Computed values

crystal, symmetry, system, functional, remark, result
B-substituted wurtzite GaN (4.17% cation-site substitution), -, "(0001) film at -1% biaxial strain, one quasi-random Ga46B2N48 cell, uniform polarization reversal through the layered hexagonal structure", DFT-LDA, -, half the switched polarization along c 143.1 μC/cm²
gaseous CoCl2(SMe2)⁻, -, "triplet, anion of: dichloro(dimethyl sulfide)cobalt", ωB97X-D3(BJ), -, zero-point energy EZP 2.160 eV
CsCl-type LaZn, Pm-3m, r2SCAN structure, PBEsol + Boltzmann transport with a constant mean free path, not checked against measurements; the lattice has imaginary phonons at 295 K in one or more functionals, "transverse Lorentz-force magnetoresistance Δρ/ρ (mean over three axes, B × MFP = 100 T nm) 0.78 %; transverse Lorentz-force magnetoresistance Δρ/ρ (mean over three axes, B × MFP = 1000 T nm) 18 %; longitudinal Lorentz-force magnetoresistance Δρ/ρ0 (three-axis mean, B × mean free path = 100 T nm) 0.33 %; longitudinal Lorentz-force magnetoresistance Δρ/ρ0 (three-axis mean, B × mean free path = 1000 T nm) 4.9 %"
amorphous In-Ga-Zn oxide (In:Ga:Zn = 5:1:6), -, "O atom (bonded to 1 In, 2 Ga and 1 Zn at 1.90 to 2.19 Å), defect-free, quenched sample 1", LAK on r²SCAN geometries, such values missed their lab check; a learned potential made the glass, ¹⁷O NMR quadrupolar coupling parameter C_Q 2.52 MHz
TiN(111) with a mixed O/OH termination (O:OH = 2:1) filling all sites of the next N layer, -, "Hf atom (in C6H18HfN3; bonded to 3 N, and to O of the surface) of the adsorbed product of the step O-H* + Hf(NMe2)4 → O-Hf(NMe2)3* + HNMe2, coverage 1.08 per nm²", RPBE ΔSCF on r²SCAN+rVV10 geometries, not checked against measurements; an idealized termination; the product may have lower forms; the hole is probably overscreened in this small cell; less sure for a transition metal in a compound, "core-level Hf 4f7/2 binding-energy shift (relative to Hf bonded to 4 N in gaseous Hf(NMe2)4, after adding the adsorbate-free surface's work function) -0.75 eV"
"aqueous cleavage of the Ge-Si bond of GeH2-Si on an edge of a ten-atom cage cut from silicon and capped with H, as on a (100) face, with Si elsewhere (a cluster model of SiGe) by HF", -, "3 further explicit waters, etchant at 1 mol/L, direct path with no adduct", ωB97M-V/SMD//B3LYP-D4, this method missed its lab check; ωB97M-V's barriers for Ge and SiGe are far above those from measured etch rates, Gibbs free energy barrier at 25 °C (largest rise from the reactants or any preceding minimum) 175.9 kJ mol⁻¹; log10 of the pseudo-first-order Eyring rate constant per bond in s⁻¹ at 25 °C and 1 mol/L etchant -18.0; log_10 of the per-bond second-order Eyring rate constant (M⁻¹ s⁻¹) at 25 °C in the dilute limit -18.0
the reaction SiO* → O* + Si* on Mo(111), -, -, optB88-vdW//rev-vdW-DF2, the same calculation in rev-vdW-DF2 missed its lab check, "energy barrier for the surface reaction from the adsorbed initial state 0.46 eV; apparent activation barrier, referenced to the gas-phase reactant -3.50 eV"
gas-phase dissociative electron attachment e⁻ + AlH2(NEtMe) → AlH2 + NEtMe⁻, -, -, ωB97M-V//ωB97X-D3(BJ), not checked against measurements, thermochemical threshold Eth(0 K) 3.51 eV
pristine (0001) facet of α-phase Al2O3, -, "C atom (bonded to 3 H and C; one of 2 alike) of intact adsorbed AlMe2(OiPr), coverage 0.73 per nm²", r²SCAN ΔSCF on r²SCAN+rVV10 geometries, "not checked against measurements; at best metastable, as a reacted form is lower", C 1s core-level shift (CLS) referenced to the C atom with 3 H and one C as neighbors in an isolated AlMe2(OiPr) molecule -0.26 eV; initial-state part of the C 1s shift (relative to C bonded to 3 H and C in gaseous AlMe2(OiPr)) 0.63 eV; final-state (screening) part of the C 1s shift (relative to C bonded to 3 H and C in gaseous AlMe2(OiPr)) -0.89 eV
gas-phase dissociation Ca(O2CH)2⁺ (rearranged) → Ca(O2CH) + O2CH⁺ (rearranged), -, -, ωB97M-V//ωB97X-D3(BJ), not checked against measurements, dissociation energy at 0 K 3.45 eV
an extra H atom in amorphous TiSi, -, "in one cell, at the highest saddle of the easiest endless path, with nearby atoms Si 1.72, Ti 1.78, Ti 1.80 Å away", r²SCAN, a learned potential made the glass, imaginary vibrational frequency of H in the fixed host (lowest of three modes) 701 cm⁻¹; middle of the three H normal-mode frequencies in a rigid host 1139 cm⁻¹; frequency of the highest of three localized H vibrations with the host held fixed 1719 cm⁻¹
gaseous GeCl4(NMe3), -, -, PBE0-D3(BJ), -, μ 6.13 D; highest occupied molecular orbital (HOMO) energy -8.29 eV; theoretical ΔE_HOMO-LUMO 5.85 eV; vibrational zero-point energy 340.9 kJ mol⁻¹; S°_298 467 J/(mol K); harmonic wavenumber of the strongest infrared band 419 cm⁻¹
single Cu adatom on the Cu_0.75Bi_0.25 surface alloy on Cu(111) (alloyed in the top layer only), -, -, transition-state theory on PBEsol with r²SCAN+rVV10's prefactor, "not checked against measurements; the added element's arrangement is assumed; the prefactor is assumed, and may be tenfold off", rate constant kex(25 °C) per path for exchange with a surface atom 0.22 s⁻¹; rate constant kex(100 °C) per path for exchange with a surface atom 90 s⁻¹; rate constant kex(250 °C) per path for exchange with a surface atom 86000 s⁻¹; rate constant kex(400 °C) per path for exchange with a surface atom 3.8e+06 s⁻¹
"F–Zr pair (neutral atoms, isolated)", -, "lowest electronic state found, head-on collision, by centre-of-mass energy", scalar-relativistic PBE0, not checked against measurements, distance of closest approach at 1000 eV 0.4493 Å; distance of closest approach at 3000 eV 0.2937 Å
amorphous 3:1:2 indium-gallium-zinc oxide, -, "H atom (of a hydroxyl; nearest O at 0.977 and 1.91 Å; its O has In at 2.27 Å (which has 6 O), In at 2.30 Å (5 O), In at 2.32 Å (6 O)) at interstitial H (charge -1; as a hydroxyl; nearest metals In at 2.3 Å, In at 2.4 Å, In at 2.4 Å, In at 2.8 Å and In at 2.9 Å)", LAK on r²SCAN geometries, "such values missed their lab check, which had only other elements; a learned potential made the glass; it may ionize in a larger cell; metals trap two of the electrons, and in HSE06 such forms are almost never as stable as charge +1", electric quadrupole coupling constant C_Q of the ²H nucleus 0.256 MHz; quadrupole asymmetry parameter η 0.07
Rh adatom on the Si-terminated (001) surface of MnP-type RhSi, -, "ideal cut, lowest-energy termination", GGA-PBEsol, the same calculation in r2SCAN missed its lab check on pure metals' adatoms; its lowest form is Si vacancy plus Si adatom plus Rh adatom; a lower path may exist; may depend on the cell's size; this ideal face wouldn't be stable in equilibrium, "Em (⊥ [010]) 1.90 eV; Ea of diffusion ⊥ [010], formation energy included, stoichiometric crystal at 300 °C 2.18 eV; migration energy perpendicular to [010] referenced to the lowest metastable state on the path 1.80 eV"
Al_5 on clean Si(100)-p(2×2) with buckled dimers, -, unreacted with the surface, r²SCAN+rVV10, this method missed its lab check; the flat form isn't level, energy of the heaped or upright form less the flat-lying form 1.73 eV
bixbyite-structure In2O3(111) fluorinated to 3.4 F per nm², -, "reaction In(PMe3)* + 3 F* → In vacancy + InF3(PMe3)(g) at a top In atom (originally bonded to 3 O and 3 F), 1.78 nm² cell", RPBE//r²SCAN+rVV10, not checked against measurements; a state may be metastable, desorption energy of the volatile etch product 2.72 eV
a-InGaZnO4 model prepared by cooling at 270 K/ps, -, "O atom (bonded to 1 In, 2 Ga and 1 Zn; 3.58 Å from the defect) at an O vacancy (charge 0; the missing O was bonded to 1 In, 2 Ga and 1 Zn; nearest metals Ga at 1.5 Å, Zn at 1.7 Å, Ga at 2.4 Å, In at 2.5 Å and In at 3.5 Å)", r²SCAN, not checked against measurements; a learned potential made the glass; with the core hole its sign may differ, "O 1s binding energy shift in the initial-state approximation, relative to the O mean in the pristine film 0.27 eV; initial-state chemical shift of the O 1s XPS binding energy from the same atom's defect-free value -0.06 eV"
W, Im-3m, "interstitial He at the 1/2⟨111⟩ edge dislocation, Burgers vector 1/2⟨111⟩, line along ⟨112⟩, glide plane (110), one defect per 7.7 Å of line", GGA-PBEsol, the same calculation in r2SCAN missed its lab check, dislocation binding energy Eb (Eb > 0 means attraction) 3.02 eV
oxidative reaction of the HO2⁻ ion with the Ge–Ge linkage of Ge(OH)3–GeH3 (a molecular model of germanium) in aqueous medium, -, "3 further explicit waters, etchant at 1 mol/L, multistep oxidation", ωB97M-V/C-PCM//B3LYP-D4, this method missed its lab check, Gibbs free energy of the reactant complex relative to the separated reactants at 25 °C -6.1 kJ mol⁻¹; free energy of the Ge–O bond-forming transition state TS1 relative to the isolated reactants at 25 °C 16.3 kJ mol⁻¹; Gibbs energy of the addition intermediate at 25 °C measured from the isolated reactants -9.4 kJ mol⁻¹; ΔG(separated reactants → product complex) at 25 °C -374.8 kJ mol⁻¹
the reaction CCCCC* → CCC* + C2* on Al-terminated θ-CuAl2(001), -, -, harmonic transition-state theory on RPBE//rev-vdW-DF2, the surface itself rearranges, "log10 of the forward rate coefficient in s⁻¹ at 200 °C -4.8; log10 of the forward rate coefficient in s⁻¹ at 300 °C -1.8; log10 of the forward rate coefficient in s⁻¹ at 400 °C 0.3; log10 of the reverse rate coefficient in s⁻¹ per surface site at 300 °C, for unit coverages of the reacting species 3.6"
gaseous AuMe3, -, name: trimethylgold, binary-encounter-Bethe (BEB) theory on Hartree-Fock orbitals with an ωB97M-V threshold, not checked against measurements; Hartree-Fock's electronic state may differ from DFT's, "kiz (Maxwellian, Te = 2 eV) 4.1e-16 m³/s; kiz (Maxwellian, Te = 3 eV) 3e-15 m³/s; kiz (Maxwellian, Te = 5 eV) 1.9e-14 m³/s; kiz (Maxwellian, Te = 10 eV) 9.9e-14 m³/s"
"magnesium- and germanium-codoped wurtzite AlN, with 16.7% and 16.7% of cation sites occupied, respectively", -, "stress-free, one quasi-random Al32Mg8Ge8N48 cell, single domain", r²SCAN+rVV10, -, clamped-ion piezoelectric constant e33 -0.46 C/m2; internal-strain part of the piezoelectric stress constant e33 1.80 C/m2; C33 (clamped-ion) 448 GPa